Calculated properties

LDA predicts that P-site Si (SiP) in cobalt phosphoselenide (CoPSe) (space group P2_1/c) (1 in 8) (remark: doubtful: it includes the strain energy of another functional's geometry) has a substitutional energy of 0.65 eV.
r2SCAN predicts that Ir5Ca2B4 (space group Fmmm) has a N(E) within ~0.4 eV of E_F of 0.309 states/eV per atom.
HISS gives the (11-20) surface of Zr2GaN (space group R3m) (9.7 Å film) an electron work function of 3.07 eV.
r2SCAN+D3(BJ) predicts that the (010) surface plane of double perovskite IrZnLa2O6 (11.5 Å film) has an electron affinity (EA) of 4.58 eV.
HSE06 gives Ag2CdSiTe4 (space group I-42m) a calculated E_gap of 1.14 eV.
PBEsol+DMFT gives Sn3NiRh2La3 (space group P-62m) a largest paramagnetic-state d-shell local moment at long times of 0.049 μB, a max. instantaneous d moment of 1.176 μB and a ratio of the quasiparticle effective mass to the band mass of 1.077.
mBEEF gives a neutral In-site vacancy (VIn) (site 3 of 4) in AlIn2PAs2 (space group P3m1) (48-atom cell, from the pure elements) (remark: doubtful: it includes the strain energy of another functional's geometry) an E_f of 3.56 eV.
HSE06+D3(BJ) gives Ta substituting for As (6-fold site) in α-As2Te3 (space group C2/m) (1 in 12) (remark: doubtful: the k-mesh, or the interpolation on it, may be too coarse) a net spin magnetization integrated over the cell of 2 μB and a maximum atom-resolved spin moment of 0.968 μB.
HSE06 predicts that Be7MgC4 (space group P-43m) has an effective mass of electrons of 0.28 m0.
PBEsol gives a neutral Cs-site vacancy (VCs) in TiUCsTe5 (space group Pmma) (32-atom cell, from the pure elements) an E_f of 2.60 eV.
PBEsol predicts that Zr-site vanadium (6-fold site) in Al2W3Zr3C4 (space group P-3m1) (1 in 12) has a N(E) within ~0.4 eV of E_F of 0.382 states/eV per atom.
r2SCAN gives Nb-site In (InNb) (3-fold site) in hexagonal perovskite Nb4Ba5O15 (1 in 4) a substitutional energy of 8.83 eV.
Experimentally, GaCd2AgSe4 (phase not stated) has a band gap of 1.74 eV (77 K, approximate value). r2SCAN gives GaCd2AgSe4 (space group Cm) (remark: doubtful: the gap is so narrow that the bands may be crossed or inverted) a calculated E_gap of 0.13 eV.
HISS predicts that the (110) surface of WPt5Cu4 (space group P4/mmm) (7.8 Å film) has an electron work function of 5.07 eV.
PBEsol predicts that Zn4SeS2Te (space group I-4) has an average volume per atom of 21.9 Å³ per atom.
r2SCAN gives a neutral S-site vacancy (VS) (next to 5 Cd and 1 Zn) in ordered Cd0.875Zn0.125S (space group Imm2) (32-atom cell, from the pure elements) an E_f of 2.31 eV.
r2SCAN gives the (10-10) surface plane of Ag3Ca3AsSb2 (space group P-62m) (6.3 Å film) an average nearest-neighbor distance ⟨d_NN⟩ of 2.882 angstrom, a separation of the film's two opposite outermost atomic planes of 4.922 angstrom and a shortest interatomic distance of 2.795 angstrom.
As measured, Ca3V2O8 (II, trigonal, R3c) has a density of 3.172 g/cm³. r2SCAN predicts that calcium orthovanadate (Ca3V2O8) (space group C2/m) has a cell parameter a of 9.799 angstrom, a b of 5.506 angstrom, a c-axis length of 6.881 angstrom, a crystal density of 3.442 g/cm³, an average nearest-neighbor distance ⟨d_NN⟩ of 1.845 angstrom and an angle β between the conventional lattice vectors a and c of 114.5 °.
HSE06 gives Rh-site Ru (RuRh) in CuRh2Ge (space group Fm-3m) (1 in 16) (remark: doubtful) a N(E) within ~0.4 eV of E_F of 0.291 states/eV per atom.
r2SCAN+D3(BJ) predicts that ordered Ta2Se0.5S0.5 (space group Imma) has a S–neighbour distance averaged over the 5 closest atoms of 2.570 angstrom.
PBEsol gives the (100) surface plane of InPd2Pu2 (space group P4/mbm) (7.4 Å film) (remark: not the ground state) a surface energy of 1.38 J m⁻².
PBEsol predicts that a neutral Se-site vacancy (VSe) in Ge3SSeTe (space group Cm) (24-atom cell, from the pure elements) has an E_f of 2.44 eV.
HSE06 predicts that BaCa3Sn2Sb4 (space group C2) has a calculated E_gap of 0.00 eV.
PBEsol gives AlZn2Pt4La (space group R-3m) a bulk modulus B of 138 GPa.